First-principles data

SrAg2RuF8 in P2/m was studied in r²SCAN, where its c_V(298 K) equals 0.470 J/g·K. Within HSE06+SOC, holes in Al2SbP in P-4m2 is found to have a maximum S²σ/τ at 300 K of 14 ×10¹⁰ W/(m K² s), a maximum S²σ/τ at 600 K of 50 ×10¹⁰ W/(m K² s) and a maximum S²σ/τ at 900 K of 90 ×10¹⁰ W/(m K² s). Y4GeTe4 in C2/m was studied in r²SCAN+rVV10, where its minimum Y–Ge interatomic distance equals 2.92 Å and its minimum Y–Te interatomic distance equals 3.04 Å. Within r²SCAN, AgZnScF6 in P-31c is found to have an Ag c-axis RMS displacement at 298 K of 0.128 Å, a root-mean-square displacement of silver perpendicular to the c axis at 298 K of 0.141 Å, a Zn c-axis RMS displacement at 298 K of 0.152 Å, a root-mean-square displacement of zinc perpendicular to the c axis at 298 K of 0.112 Å, a Sc c-axis RMS displacement at 298 K of 0.147 Å and a root-mean-square displacement of scandium perpendicular to the c axis at 298 K of 0.109 Å.